3C-SiC:P (F-43m, [P] = 3.0×10²¹ cm⁻³, 6.25% of C sites), neutral dopants in a periodic supercell, undoped r2SCAN lattice parameters, without SOC by HSE06 on r2SCAN geometries (remark: not checked against measurements) → shift with doping of the lowest-lying state of the split conduction band minimum (CBM) -0.746 eV, spectral weight of the lowest level of the split conduction band edge 32 %, change in energy on doping of the second-lowest level arising from the conduction band edge splitting -0.060 eV, CB-edge spectral weight in the 2nd-lowest split level 66 %
Al(CH3CH(CH2)CH3)2(acac) adsorbed on Al/Rh-terminated RhAl(110), acac: acetylacetonate by r2SCAN+rVV10//rev-vdW-DF2 (remark: the same calculation in rev-vdW-DF2 missed its lab check) → adsorbate binding energy (negative = attractive) -2.13 eV, formation energy w.r.t. Al(s) + CH4(g) + H2O(g) + H2(g) 7.64 eV
bare wurtzite ZnO(10-10), ligand transfer O* + CF4 → O-CF3* + F*, which hands F to a top Zn atom (originally bonded to 3 O), 1.34 nm² cell by r2SCAN+rVV10 (remark: not checked against measurements) → adsorption energy of the unreacted molecule (negative = exothermic) -0.34 eV, reaction energy relative to the separated reactants -1.70 eV
amorphous InGaZnO4 of low density (5.53 g/cm³), H atom (neighbours Zn at 1.78 Å (which has 4 O), Zn at 1.80 Å (4 O); nearest O at 2.46 and 2.51 Å) with the most spin in its sphere at interstitial H (charge 0; as H on metal; nearest metals Zn at 1.8 Å, Zn at 1.8 Å, Zn at 2.5 Å, Zn at 2.6 Å and Ga at 2.8 Å) by LAK on r2SCAN geometries (remark: a learned potential made the glass; the structure isn't a minimum in HSE06; this form is never the stable one in HSE06) → atomic s spin population ρ_s in the PAW sphere 0.189 electrons
aqueous cleavage of the Si-H bond of Si(OSiH3)3-H (a cluster model of silicon's native oxide) by acid hydrolysis with H3O⁺, explicit solvation by 3 further H2O, 1 mol dm⁻³ etchant, by an associative mechanism by ωB97M-V/C-PCM//B3LYP-D4 (remark: this method missed its lab check; the change with temperature is unreliable; probably too high, as the hydronium must stay beside the bond) → log10 k (Eyring, per bond, k in s⁻¹, 80 °C, 1 M etchant) -11.5, log10 k (Eyring, per bond, k in s⁻¹, 160 °C, 1 M etchant) -9.1
gaseous ZnEt2(NMe3), name: diethyl(trimethylamine)zinc by ωB97X-D3(BJ) → q_Hirshfeld(Zn) 0.41 e, charge per ethyl group (Hirshfeld) -0.29 e, Hirshfeld charge on the trimethylamine ligand 0.18 e
decomposition of adsorbed CH3C(CH)NC to adsorbed CH3CCH and adsorbed CN on Ni/Si-terminated NiSi(111) by optB88-vdW//rev-vdW-DF2 (remark: not checked against measurements; the surface itself rearranges) → ΔE_r (each adsorbed species calculated separately) -0.48 eV
gas-phase reaction Ta(OMe)5 + H2O → Ta(OH)(OMe)4 + MeOH by PBE0-D3(BJ) → magnitude of the imaginary vibrational frequency at the first-order saddle point 827 1/cm, interatomic distance between oxygen and hydrogen in the transition state, for the bond that breaks 1.193 Å, interatomic distance between tantalum and oxygen in the transition state, for the bond that breaks 2.169 Å, TS O-H bond distance (bond being made) 1.220 Å, TS Ta-O bond distance (bond being made) 2.203 Å
the aqueous cleavage of the Ge-Ge bond of GeH2(GeH3)-GeH3 (a cluster model of germanium) by HF with H3O⁺, 3 further explicit waters, etchant at 1 mol/L, its parts already together, direct path with no adduct by ωB97M-V/C-PCM//B3LYP-D4 (remark: this method missed its lab check) → G_rel of the reactant complex (RC) at 25 °C, with the infinitely separated reactants set to zero 62.2 kJ mol⁻¹, Gibbs free energy of the transition state (Ge–F formation, Ge–Ge cleavage and 3 H transfers) relative to the separated reactants at 25 °C 205.2 kJ mol⁻¹, relative free energy of the product complex (PC) at 25 °C, with the sum of the isolated reactants set to zero 39.3 kJ mol⁻¹
Sc_Ga–O_N complex at the 180° domain wall lying in the (10-10) plane of wurtzite GaN, IDB* zigzag wall, q = +1, defect sites (0.333, 0.667, 0) and (0.333, 0.667, -0.5) in the paraelectric reference cell, 99 Å² of wall per defect, wall kept planar as it moves by r2SCAN on r2SCAN+rVV10 geometries (remark: not checked against measurements; uncorrected for its images' field, which can attract the wall) → activation energy for the domain wall to step through the defect (easier direction) 3.289 eV, barrier to the wall stepping through the defect in the less favourable direction 3.361 eV, largest overall uphill energy for the domain wall to get past the defect, easier of the two directions 3.470 eV, E_a for domain-wall motion past the defect (overall, hard direction) 3.719 eV
NH2/NH-terminated β-Si3N4(0001) (6.0 NH2/nm², 6.0 NH/nm²), etch step (*N)SiF3 + H2(g) → *NH + SiHF3(g) (H2 breaking the last Si-N back bond; once the site has reacted with 2 HF; the site also has a dative bond), lateral cell size: 1.50 nm² by r2SCAN+rVV10 (remark: the reference surface relaxed to a lower form) → new N-H bond length in the product 1.01 Å
Σ35 (513)[11-2] symmetric tilt grain boundary in bcc Ta by r2SCAN meta-GGA (remark: this method missed its lab check; may depend on the cell's size) → excess energy of the grain boundary per unit area 1.548 J m-2, excess volume per unit area 0.24 Å
amorphous Al2O3 with 7.2 OH/nm², MoO2Cl2 adsorbed on a full inhibitor layer of (diethylamino)trimethylsilane (bound by SiMe3(NEt2) + H* → SiC3H9* + C4H11N; 2.7 per nm²), 1.11 nm² periodic slab model by optB88-vdW//r2SCAN+rVV10 (remark: not checked against measurements; one patch of a glass that a learned potential made; the slab has a lower form) → molecular adsorption energy (negative if bound) -0.64 eV
(OH + H)/Si(100)-(2×1) (one pair per dimer, all OH on one side of the row), F atom (bonded to Hf; one of 4 alike) of intact adsorbed HfF4, adsorption density 0.85 nm⁻² by r2SCAN+rVV10 → bonded F–Hf distance 1.90 Å, height relative to the topmost heavy atom of the surface before adsorption 1.9 Å
shorted MIM capacitor with a wurtzite Al0.67Sc0.33N(0001) layer and SrMoO3(001) electrodes (SrO termination), 8 cation planes thick, ordered alloy with zigzag chains of the rarer cation, cubic perovskite SrMoO3 strained to fit the film, abrupt single-domain model, at the interface that the polarization points toward by r2SCAN+rVV10 (remark: not checked against measurements; an electrode reconstructed) → areal density of contacts between scandium in the film and strontium in the electrode 7.2 per nm², smallest interatomic separation between film-side Sc and electrode-side Sr 3.34 Å, interatomic distance averaged over Sc(film)···Sr(electrode) contacts 3.58 Å
B3 aluminum arsenide, Na dopant on an Al site by HSE06 hybrid DFT → ZPL position for electron capture by a center of charge -1 1.11 eV, reorganisation energy λ for electron capture by a centre of charge -1 0.28 eV, mean phonon energy ħω for electron capture at q = -1 33 meV, lower-bound Huang-Rhys factor for capture of an electron by the defect with charge -1 8.4, configuration-coordinate crossing-point barrier for electron capture by the -1 charge state 0.62 eV, luminescence band maximum for radiative capture of an electron by the defect with charge -1 0.83 eV
surface step SiH4* + F* → SiH3* + HF* on the (111) face of molybdenum by r2SCAN+rVV10//rev-vdW-DF2 (remark: the same calculation in rev-vdW-DF2 missed its lab check; the barrier may be far too high, as the path may not begin at the reactant's lowest pose; probably too high; only an estimate, as no saddle converged) → E_a relative to separately adsorbed reactants 0.47 eV
benzene adsorbed on amorphous Si2N2O with 1.7 NH2, 3.4 OH and 3.4 NH per nm², molecular adsorption, coverage 0.85 nm⁻² by r2SCAN+rVV10 (remark: one small patch, and a learned potential made the glass; the surface is metastable, as it has a lower form) → adsorbate net charge from Bader analysis 0.02 e, ΔE_vac on adsorption -0.05 eV
gas-phase reaction GeH3(OEt) → GeH3 + OEt by PBE0-D3(BJ) → initial-state Ge-O bond length for the ligand that is lost 1.775 Å, total bond order to the leaving ligand (Wiberg-Mayer analysis) 0.79, relaxed force constant of the bond that breaks 383 N/m, total Bader charge of the departing ligand in the reactant complex -0.64 e, vertical electronic dissociation energy (unrelaxed fragments) 370 kJ mol⁻¹
reaction CH2NH2* → CH2* + NH2* on Si/Ti-terminated C54-TiSi2(131) (axes a < b < c) by RPBE//rev-vdW-DF2 (remark: not checked against measurements) → ΔE_r (each adsorbed species calculated separately) -0.60 eV
gas-phase dissociative electron attachment e⁻ + Ti(C5Me5)(OMe)3 → Ti(C5Me5)(OMe)2 + OCH3⁻ by r2SCAN-D4//ωB97X-D3(BJ) (remark: not checked against measurements) → thermodynamic energy threshold E_thr at 0 K 2.34 eV
W(110) with adsorbed cyclo-CH2CH2CH2CH2CHCH by detailed balance with unit sticking on optB88-vdW//rev-vdW-DF2 (remark: the same calculation in rev-vdW-DF2 missed its lab check on binding energies) → log₁₀ of the desorption rate coefficient in s⁻¹ at 200 °C -0.5, log₁₀ of the desorption rate coefficient in s⁻¹ at 300 °C 2.7, log₁₀ of the desorption rate coefficient in s⁻¹ at 400 °C 4.9
BHCl* dissociation to BCl* + H* at the (0001) surface of ruthenium by r2SCAN+rVV10//rev-vdW-DF2 (remark: not checked against measurements) → ΔE_r (each adsorbed species calculated separately) -0.19 eV
GaAs (F-43m) with Si on 6.25% of the As sites (1.4×10²¹ cm⁻³), periodic array of neutral dopants, at the undoped r2SCAN lattice, no spin-orbit coupling by TASK on r2SCAN geometries (remark: not checked against measurements) → E_V − E_F 0.337 eV, Fermi level position below the conduction band minimum 1.893 eV
complexation equilibrium [FeCl(H2O)5]²⁺ + Cl⁻ ⇌ [FeCl2(H2O)4]⁺ + H2O in water by r2SCAN-D4/SMD//B3LYP-D4 with no outer waters (remark: the same calculation in ωB97M-V/SMD missed its lab check; the method's mean absolute error on like measurements is 8.8 log units) → log stability constant (log₁₀ K) at 25 °C 12.9
diamond-cubic Ge [Fd-3m], Co on Ge's site by r2SCAN with HSE06 band edges (remark: an unsure finite-size correction; unreliable, as a larger cell changes the relaxation energy greatly; this method missed its lab check on levels) → mean phonon energy ħω for electron capture at q = 0 23 meV
P63mc ZnO containing 2.6×10²¹ cm⁻³ of Sn_Zn substitutional defects (6.25% of Zn sites), neutral dopants in a periodic supercell, undoped r2SCAN lattice parameters, without SOC by HSE06 on r2SCAN geometries (remark: not checked against measurements; the conduction band edge is ill-defined) → shift with doping of the lowest-lying state of the split conduction band minimum (CBM) -1.546 eV, spectral weight of the lowest level of the split conduction band edge 59 %, change in energy on doping of the second-lowest level arising from the conduction band edge splitting 1.251 eV, CB-edge spectral weight in the 2nd-lowest split level 37 %
an O vacancy with added 2 H near the interface of amorphous Al2O3 on amorphous InGaZn4O7, 6.4 Å into the amorphous InGaZn4O7 from interface 1 by HSE06 hybrid DFT (remark: one site in one model; a lower structure may be missing; the passivant doesn't stay bonded at the defect; includes a wider rearrangement of the stack; not checked against measurements) → total binding energy with respect to 2 isolated H atoms (positive = stable), Fermi level at the a-InGaZn4O7 valence band edge 10.31 eV, E_b relative to 2 free H atoms (positive if bound), E_F at midgap of a-InGaZn4O7 7.84 eV
cubic-derived (Fm-3m) ZrO2 (100) film with 5 layers of metal ions and vacuum on both sides, uncovered surfaces, symmetry kept fixed by r2SCAN+rVV10 (remark: the same calculation in HSE06 missed its lab check; keeps its phase only while its symmetry is held; the k-mesh can miss a band edge) → IP (bulk VBM, average of both sides) 7.91 eV
zero-bias MIM junction of FE Hf0.5Zr0.5O2(111) (Pca2_1) with Ru(0001) on both sides, 6 cation planes thick, ordered alloy, at +1% biaxial strain, hcp Ru strained to fit the film, abrupt single-domain model, polarization counted from cubic fluorite by r2SCAN+rVV10 (remark: not checked against measurements) → zero-field P_z of the mid-film structure (cubic fluorite reference) 32.8 μC cm⁻², electric displacement field (D) at the film midplane 33.4 μC cm⁻², out-of-plane strain at the film center relative to bulk with the same in-plane lattice parameters 0.0 %, average out-of-plane polar cation–anion displacement in the bulk 0.16 Å
zinc-blende GeSi [F-43m], Se on Ge's site, ordered model, charge +1, 1 unpaired electron, no free-carrier scattering, 1e20 defects/cm³ by PBEsol (partly with r2SCAN force constants) + T-matrix and Boltzmann transport (remark: the same calculation in r2SCAN missed its lab check on dopants that give free carriers; leaves out scattering by the defect's spin or reorientation; from a small supercell, whose images affect the defect strongly; the real, disordered material conducts heat much less well) → phonon thermal conductivity at 300 K with the defect's mass mismatch but unchanged force constants 108 W/m-K, phonon thermal conductivity at 300 K with defect-induced force-constant changes but no mass difference 47.9 W/m-K
4H-silicon carbide, complex formed by a P dopant on a Si site and a C interstitial, 4H polytype, charge +1, Cs symmetry, atom: the defect's C, with 1 C and 2 Si as neighbours by r2SCAN meta-GGA (remark: the ground state's spin is unsure) → largest wavenumber from the one-atom partial Hessian (rest of the lattice frozen) 1089 1/cm, middle principal Einstein frequency of the atom with the rest of the lattice held fixed 903 1/cm, ν̃_E (softest axis, all other atoms fixed) 349 1/cm